DFT results

amorphous InGaZnO$_{4}$ quenched at 270 K/ps, O atom (bonded to 1 In and 2 Ga; 3.13 Å from the defect) at an O vacancy (charge 0; the missing O was bonded to 2 In and 1 Ga; nearest metals In at 1.0 Å, In at 2.2 Å, Ga at 2.9 Å, Ga at 3.4 Å and Zn at 3.7 Å) | LAK on r2SCAN geometries (remark: such values missed their lab check; a learned potential made the glass; the structure isn't a minimum in HSE06) | NQCC C_Q for ¹⁷O 4.87 MHz